Simulation summary

At the B3LYP-D4/C-PCM level, the aqueous cleavage of the Si-N bond of Si(OH)3-NHSi(OH)3 (a cluster model of silicon nitride) by HF with H3PO4 (3 further explicit waters, etchant at 1 mol/L, its parts already together, associative path) (remark: this method missed its lab check; rough, as its top isn't a saddle; ωB97M-V's Si-N barriers are far below those from measured etch rates) shows a Gibbs energy rise at 25 °C (between the two points that set ωB97M-V's barrier) of -1.7 kJ/mol.

According to DD-r2SCAN, Au_Zr in monoclinic zirconium(IV) oxide in P2₁/c (total magnetization (μB): 1 for q = -2, 0 for q = -3, metastable minimum for q = -3) (remark: the host also self-traps holes; from an extrapolated curve; such barriers missed their lab check, and real ones can be far lower) has a classical capture barrier from the configuration-coordinate curves (hole capture at charge -3) of 1.86 eV.

According to PBEsol on rescaled r2SCAN geometries, a substrate-free layer, 1.22 nm thick, parallel to the (100) plane of PtAl in P2₁3 (10 atomic layers, both surfaces ending in Al/Pt, truncated 0.92 Å above the next Al/Pt layer, ordered top-side F adsorbate layer, 4.2 × 10¹⁴ atoms/cm²) has a density of states at the Fermi level (per atom of the conductor) of 0.235 states/(eV atom).

At the HSE06 ΔSCF on r2SCAN geometries level, an O atom (neighbours Ga at 1.86 Å (which has 3 O), Zn at 1.94 Å (4 O), In at 2.05 Å (6 O); 3.19 Å from the defect) at an O vacancy holding one H (charge -1; as H on metal; the missing O was bonded to 1 Ga and 2 Zn; nearest metals Zn at 1.4 Å, Ga at 1.8 Å, Zn at 2.0 Å, Zn at 3.4 Å and In at 3.6 Å) in amorphous multicomponent oxide with In, Ga and Zn cations in a mole ratio of 1:1:4 (remark: not checked against measurements; a learned potential made the glass; it may ionize in a larger cell; metals trap two of the electrons, and in HSE06 such forms are almost never as stable as charge +1; without the cell's charged background, about 0.2 eV higher per unit of positive charge) shows a core-level O 1s binding-energy shift (relative to its element's mean in the defect-free film) of -0.87 eV.

According to r2SCAN ΔSCF on HSE06 geometries, an O atom (bonded to 3 Al at 1.76 to 1.86 Å; 3.8 Å from the defect's centre; 4.6 Å into the amorphous Al2O3 from the interface) at an O vacancy with added 2 F (charge 0; 2.3 Å into the amorphous Al2O3 from the interface) in a stack of all-amorphous Al₂O₃-on-InGaZnO₄ stack (remark: atoms' shifts narrowly missed their lab check; one small model of the interface) has a core-level O 1s binding-energy shift (relative to the same atom without the defect) of -0.32 eV.

At the LC-ωPBE level, a germanium dangling bond with two Si back-bonds and one Ge back-bond near the SiO₂/Si₀.₇₅Ge₀.₂₅(001) interface, Si₀.₇₅Ge₀.₂₅ relaxed (1.4 Å into the Si0.75Ge0.25 from interface 1, total charge 0, reaction: Ge• + HF → Ge-F + H) (remark: one path at one site in one model; the released atom ends up bonded, not free; not checked against measurements) shows an energy of the initial state relative to the neutral dangling bond alone and HF in the gas of 0.02 eV, an energy of the transition state relative to the neutral dangling bond alone and HF in the gas of 1.97 eV and an energy of the final state relative to the neutral dangling bond alone and HF in the gas of 0.61 eV.

At the r2SCAN level, B migration by the interstitial mechanism in Au in Fm-3m (at the highest saddle for diffusion in three dimensions, B next to 4 Au) (remark: rough, from a coarse k-mesh) shows a relaxation volume of 11.5 Å³.

According to HSE06, Cr_Ga in zincblende gallium monoarsenide (charge 0, spin 3/2, about C3v symmetry, nucleus: Ga with 4 As at 2.44 to 2.45 Å, 4.1 Å from the atom with the most spin, mean of 3 alike) (remark: the isotropic part lacks core polarization) has a principal ⁶⁹Ga hyperfine value (smallest in size) of 37.7 MHz, a principal ⁶⁹Ga hyperfine value (middle in size) of 38.0 MHz and a principal ⁶⁹Ga hyperfine value (largest in size) of 42.4 MHz.

According to HSE06 on r2SCAN geometries, an O atom (bonded to 2 In and 1 Ga; 2.75 Å from the defect) at an O vacancy holding one H (charge +1; as H on metal; the missing O was bonded to 2 In and 1 Ga; nearest metals Ga at 1.7 Å, In at 2.2 Å, In at 2.3 Å, In at 3.6 Å and In at 3.7 Å) in amorphous In-Ga oxide (In:Ga = 1:1) (remark: such values missed their lab check; a learned potential made the glass) has a quadrupole coupling C_Q of ¹⁷O of 6.20 MHz.

According to ωB97X-D3(BJ), gaseous Ti(C5Me5)H3 (name: trihydrido(pentamethylcyclopentadienyl)titanium) has a shortest Ti-C distance (center to ligand) of 2.305 Å, a longest Ti-C distance (center to ligand) of 2.314 Å, a Ti-H distance (center to ligand) of 1.713 Å, a smallest C5Me5-Ti-H angle of 108 degrees, a largest C5Me5-Ti-H angle of 109 degrees and a H-Ti-H angle of 110 degrees.

According to PBE0-D3(BJ)//ωB97X-D3(BJ), the reactant complex of the gas-phase abstraction Ir(EtCp)(CO)2 + O → Ir(cyclo[C(CH2CH2)CHCHCHCH])(CO)2 + OH (triplet) (remark: not checked against measurements) has an enthalpy at 298 K relative to the separated reactants of -54.2 kJ/mol.

According to r2SCAN+rVV10, the removal of one surface atom as Pd(g) on Cl-covered Pd(111) at a coverage of 11.4 Cl atoms/nm², starting from the clean surface (0.79 nm² supercell) (remark: not checked against measurements; a rebuilt layer, which a real surface needn't reach; an upper bound; its electronic state is in doubt; r2SCAN+rVV10's magnetism here may be an artefact) has a removal energy (at the easiest site found, with any ligands taken from the surface) of 4.71 eV.

According to BEEF-vdW on rev-vdW-DF2 geometries, an ordered monolayer of the carboxylic acid C12H24O3 (R-COOH → RCOO* + ½ H2, R = 11-hydroxyundecyl) on bare TiN(100) surface (remark: this kind of calculation missed its lab check) has a packing density with the lowest energy per molecule (out of 3.2, 3.74 and 4.48) of 4.48 molecules/nm².

At the DD-PBE0 on HSE06 geometries level, Au_Ga in β-gallium sesquioxide (charge +1, spin 1/2, on the Ga site with 6 O at a mean 2.00 Å, about C1 symmetry, nucleus: Au with 6 O at 1.99 to 2.25 Å, part of the defect and with the most spin) (remark: transition-metal guests' couplings missed their lab check; the orbital term is left out, and may be large) shows an isotropic ¹⁹⁷Au hyperfine coupling a of -77.2 MHz and an axial ¹⁹⁷Au hyperfine coupling b (A∥ = a + 2b) of 18.1 MHz.

According to HSE06, the F_O-N_O associate in bixbyite yttrium sesquioxide (charge +1, spin 1/2, about C1 symmetry, nucleus: O with 4 Y at 2.26 to 2.35 Å, 3.02 Å from the atom with the most spin) has an isotropic ¹⁷O hyperfine coupling a of -9.86 MHz, an axial ¹⁷O hyperfine coupling b (A∥ = a + 2b) of -5.27 MHz, a quadrupole coupling eQVzz/h of ¹⁷O of 0.68 MHz, a field-gradient asymmetry η of 0.33, a net spin on the atom (in its Voronoi cell) of 0.031 electrons and a net s spin on the atom (in its PAW sphere) of 0.001 electrons.

According to LAK on r2SCAN geometries, cubic BN (F-43m) with Mg on 3.12% of the B sites (2.7×10²¹ cm⁻³) (periodic array of neutral dopants, at the undoped r2SCAN lattice, no spin-orbit coupling) (remark: not checked against measurements; its carriers are neither clearly free nor bound; the valence band edge is ill-defined) has a shift on doping of the lowest level into which the valence band edge splits (minority spin) of -0.652 eV, a spectral weight of the lowest level into which the valence band edge splits (minority spin) of 28 %, a shift on doping of the second-lowest level into which the valence band edge splits (minority spin) of 0.359 eV and a spectral weight of the second-lowest level into which the valence band edge splits (minority spin) of 69 %.